Simulation summary

| Formula | Space group | System | Theory | Result |
|---|---|---|---|---|
| alpha-alumina | R3̄c | La_{Al}–V_{O} center, charge +1, spin 1/2, about C1 symmetry, nucleus: Al with 5 O at 1.81 to 1.96 Å, with the most spin | HSE06 hybrid DFT | e²qQ/h of ²⁷Al 2.81 MHz; electric field gradient asymmetry parameter 0.80; spin density integrated over the atom's Voronoi cell 0.259 electrons; local s-channel spin population (PAW-sphere projection) 0.026 electrons; p-projected spin magnetization within the atom's PAW sphere 0.041 electrons; d contribution to the site's PAW-sphere spin magnetisation 0.015 electrons |
| wurtzite aluminum nitride | - | C_{N}–Sc_{Al} center, charge 0, spin 1/2, about C3v symmetry, nucleus: Al with 4 N at 1.88 to 1.89 Å, 4.24 Å from the atom with the most spin, mean of 6 alike | r2SCAN on HSE06 geometries | e²qQ/h of ²⁷Al 1.39 MHz; spin density integrated over the atom's Voronoi cell 0.002 electrons |